crystal	space group	case	method	remark	isotropic hyperfine parameter a for ¹⁸³W [MHz]
monoclinic HfO2	P2_1/c	La-W pair (La_Hf–W_Hf), charge 0, spin 1/2, about C1 symmetry, nucleus: W with 7 O at 1.92 to 2.23 Å, part of the defect and with the most spin	HSE06	transition-metal guests' couplings missed their lab check; much of the isotropic part may be the PAW potential's error; the PAW potential made test molecules' isotropic parts too large; the orbital term is left out, and may be large; the isotropic part lacks core polarization; in a test radical the isotropic part was over 25% off the all-electron value	-177
ordered Hf0.5Zr0.5O2	Pc	Al-W pair (Al_Hf–W_Hf), polar orthorhombic phase, Hf and Zr in alternate (001) planes, charge -1, spin 1, about C1 symmetry, nucleus: W with 7 O at 1.98 to 2.31 Å, part of the defect and with the most spin	DD-PBE0 on HSE06 geometries	transition-metal guests' couplings missed their lab check; much of the isotropic part may be the PAW potential's error; the PAW potential made test molecules' isotropic parts too large; the orbital term is left out, and may be large; the isotropic part lacks core polarization	-198